Simulation summary

Task: estimate the r2SCAN result for Sn2Ho2O7 pyrochlore.
Answer: average Bader volume of Ho 13.1 Å3, average Bader volume of Sn 9.9 Å3 and average Bader volume of O 13.2 Å3

Task: estimate the r2SCAN result for Pt6CaB3 (Cm).
Answer: average Bader volume of Ca 11.2 Å3, average Bader volume of Pt 18.6 Å3 and average Bader volume of B 6.5 Å3

Q: What does r2SCAN give for RhCaN (P4/mmm)?
A: The average Bader volume of Ca is 12.5 Å3, the average Bader volume of Rh is 23.2 Å3 and the average Bader volume of N is 12.6 Å3.

Q: What does r2SCAN give for Sc11Pt4In9 (Cmmm)?
A: The average Bader volume of Sc is 12.2 Å3, the average Bader volume of Pt is 27.1 Å3 and the average Bader volume of In is 28.9 Å3.

Q: What does r²SCAN+U give for SrNi2O4 (P21/m)?
A: The average Bader volume of Sr is 17.7 Å3, the average Bader volume of Ni is 7.6 Å3 and the average Bader volume of O is 12.8 Å3.

Task: estimate the r2SCAN result for Co3Y3Si7 (Amm2).
Answer: average Bader volume of Y 14.5 Å3, average Bader volume of Co 15.2 Å3 and average Bader volume of Si 16.7 Å3

Q: What does r2SCAN give for PdNb2Si2 (C2/m)?
A: The average Bader volume of Nb is 14.9 Å3, the average Bader volume of Pd is 17.6 Å3 and the average Bader volume of Si is 14.7 Å3.

Q: What does r2SCAN give for MnNi2 (I41/amd)?
A: The average Bader volume of Mn is 10.6 Å3 and the average Bader volume of Ni is 12.0 Å3.

Task: estimate the r2SCAN result for V2Zn3 (I4/mmm).
Answer: average Bader volume of V 12.3 Å3 and average Bader volume of Zn 14.9 Å3

Q: What does r²SCAN+rVV10 give for Bi3GaAu (Ima2)?
A: The average Bader volume of Au is 24.9 Å3, the average Bader volume of Ga is 18.1 Å3 and the average Bader volume of Bi is 32.1 Å3.

Task: estimate the r2SCAN result for InRhNb (Immm).
Answer: average Bader volume of Nb 15.5 Å3, average Bader volume of Rh 18.8 Å3 and average Bader volume of In 17.2 Å3

Task: estimate the r2SCAN result for Ni14TiMg (P4/mmm).
Answer: average Bader volume of Mg 4.7 Å3, average Bader volume of Ti 8.9 Å3 and average Bader volume of Ni 11.7 Å3

Task: estimate the r2SCAN result for RhSr (Pnma).
Answer: average Bader volume of Sr 21.7 Å3 and average Bader volume of Rh 33.1 Å3

Q: What does r2SCAN give for Lu5Si3O (I4/mcm)?
A: The average Bader volume of Lu is 15.7 Å3, the average Bader volume of Si is 30.5 Å3 and the average Bader volume of O is 12.7 Å3.

Q: What does r²SCAN+U+rVV10 give for CuTl2RbBr5 (I4cm)?
A: The average Bader volume of Rb is 28.2 Å3, the average Bader volume of Tl is 28.2 Å3, the average Bader volume of Cu is 14.3 Å3 and the average Bader volume of Br is 35.2 Å3.

Q: What does r²SCAN+rVV10 give for Cs3Sc2NpSe6 (C2/m)?
A: The average Bader volume of Cs is 35.8 Å3, the average Bader volume of Sc is 11.2 Å3, the average Bader volume of Np is 22.1 Å3 and the average Bader volume of Se is 35.6 Å3.

Task: estimate the r²SCAN+rVV10 result for vacancy-ordered double perovskite TiRb2I6.
Answer: average Bader volume of Rb 30.7 Å3, average Bader volume of Ti 10.4 Å3 and average Bader volume of I 47.8 Å3

Task: estimate the r2SCAN result for AmSi2 (I41/amd).
Answer: average Bader volume of Am 20.8 Å3 and average Bader volume of Si 18.8 Å3

Task: estimate the r2SCAN result for ordered Cs0.25Na0.75PaO3 (Im-3).
Answer: average Bader volume of Cs 25.7 Å3, average Bader volume of Na 9.2 Å3, average Bader volume of Pa 15.8 Å3 and average Bader volume of O 15.8 Å3

Q: What does r2SCAN give for AlW3Ta4 (Pmmm)?
A: The average Bader volume of Ta is 15.7 Å3, the average Bader volume of W is 19.5 Å3 and the average Bader volume of Al is 13.2 Å3.

Task: estimate the r2SCAN result for SnCuSc (P63mc).
Answer: average Bader volume of Sc 12.0 Å3, average Bader volume of Cu 17.8 Å3 and average Bader volume of Sn 27.5 Å3

Task: estimate the r2SCAN result for Au2Pd3Cr (Cmmm).
Answer: average Bader volume of Cr 10.8 Å3, average Bader volume of Pd 15.8 Å3 and average Bader volume of Au 18.0 Å3

Q: What does r2SCAN give for YCaSi4 (Immm)?
A: The average Bader volume of Ca is 13.4 Å3, the average Bader volume of Y is 16.2 Å3 and the average Bader volume of Si is 22.3 Å3.

Q: What does r²SCAN+U give for Ag3CoF6 (Immm)?
A: The average Bader volume of Ag is 19.6 Å3, the average Bader volume of Co is 6.8 Å3 and the average Bader volume of F is 12.4 Å3.

Task: estimate the r2SCAN result for Rh2CeP2 (P4/nmm).
Answer: average Bader volume of Ce 18.6 Å3, average Bader volume of Rh 16.5 Å3 and average Bader volume of P 15.3 Å3

Q: What does r2SCAN give for Ba3B2O6 (C2/m)?
A: The average Bader volume of Ba is 24.0 Å3, the average Bader volume of B is 1.7 Å3 and the average Bader volume of O is 16.2 Å3.

Q: What does r2SCAN give for Sn8In6S19 (P1)?
A: The average Bader volume of In is 15.4 Å3, the average Bader volume of Sn is 21.1 Å3 and the average Bader volume of S is 26.5 Å3.

Task: estimate the r2SCAN result for BaAgGa2 (R-3m).
Answer: average Bader volume of Ba 30.4 Å3, average Bader volume of Ag 24.9 Å3 and average Bader volume of Ga 24.6 Å3

Q: What does r2SCAN give for CaAgTlF6 (P42nm)?
A: The average Bader volume of Tl is 15.4 Å3, the average Bader volume of Ag is 20.4 Å3, the average Bader volume of Ca is 12.1 Å3 and the average Bader volume of F is 16.7 Å3.

Task: estimate the r²SCAN+U result for Cr3(P2O7)2 (P21/c).
Answer: average Bader volume of Cr 8.7 Å3, average Bader volume of P 2.8 Å3 and average Bader volume of O 14.6 Å3

Q: What does r2SCAN give for RbCsGeO3 (C2/m)?
A: The average Bader volume of Cs is 34.9 Å3, the average Bader volume of Rb is 25.8 Å3, the average Bader volume of Ge is 8.8 Å3 and the average Bader volume of O is 18.2 Å3.

Q: What does r²SCAN+rVV10 give for SrPb2SnBr8 (P2/m)?
A: The average Bader volume of Sr is 19.7 Å3, the average Bader volume of Pb is 25.4 Å3, the average Bader volume of Sn is 23.5 Å3 and the average Bader volume of Br is 41.3 Å3.